DFT results

Crystal, Space group, System, Theory, Calculated energy gap [eV]
SnSi3, R-3m, +1.5% equibiaxial strain in (0001), hybrid DFT (HSE06), 0.7